Q: What does r²SCAN give for VTi3N4 (Pm-3m)?
A: The highest phonon frequency is 618 cm-1, the mean phonon frequency is 394 cm-1, the Debye temperature of the mean phonon frequency is 756 K, the widest phonon gap is 155 cm-1, the zero point energy is 73.3 meV/atom and the isochoric specific heat at 298 K is 0.584 J/(g K).

Q: What does r2SCAN+rVV10 give for PaCl4 (I41/amd)?
A: The highest phonon frequency is 325 cm-1, the mean phonon frequency is 157 cm-1, the Debye temperature of the mean phonon frequency is 301 K, the widest phonon gap is 9 cm-1, the zero point energy is 29.1 meV/atom and the isochoric specific heat at 298 K is 0.315 J/(g K).

Q: What does r²SCAN give for Pd5TlAs (P4/mmm)?
A: The highest phonon frequency is 247 cm-1, the mean phonon frequency is 131 cm-1, the Debye temperature of the mean phonon frequency is 251 K, the widest phonon gap is 15 cm-1, the zero point energy is 24.3 meV/atom and the isochoric specific heat at 298 K is 0.207 J/(g K).

Task: estimate the r2SCAN+rVV10 result for MoWSe3S (P3m1).
Answer: highest phonon frequency 423 cm-1, mean phonon frequency 220 cm-1, Debye temperature of the mean phonon frequency 422 K, widest phonon gap 0 cm-1, zero point energy 40.9 meV/atom and isochoric specific heat at 298 K 0.245 J/(g K)

Task: estimate the r²SCAN result for pyrite-type PdSe2.
Answer: highest phonon frequency 236 cm-1, mean phonon frequency 131 cm-1, Debye temperature of the mean phonon frequency 251 K, widest phonon gap 38 cm-1, zero point energy 24.3 meV/atom and isochoric specific heat at 298 K 0.273 J/(g K)

Q: What does r²SCAN give for CaCu2O4 (Pmna)?
A: The highest phonon frequency is 715 cm-1, the highest longitudinal phonon frequency at gamma is 715 cm-1, the mean phonon frequency is 371 cm-1, the Debye temperature of the mean phonon frequency is 712 K, the widest phonon gap is 18 cm-1 and the zero point energy is 69.0 meV/atom.

Task: estimate the r2SCAN+rVV10 result for 1T-SiTe2 (P-3m1).
Answer: highest phonon frequency 332 cm-1, mean phonon frequency 145 cm-1, Debye temperature of the mean phonon frequency 278 K, widest phonon gap 54 cm-1, zero point energy 26.9 meV/atom and isochoric specific heat at 298 K 0.251 J/(g K)

Task: estimate the r²SCAN result for U2OsAl3 (P63/mmc).
Answer: highest phonon frequency 427 cm-1, mean phonon frequency 189 cm-1, Debye temperature of the mean phonon frequency 362 K, widest phonon gap 41 cm-1, zero point energy 35.1 meV/atom and isochoric specific heat at 298 K 0.184 J/(g K)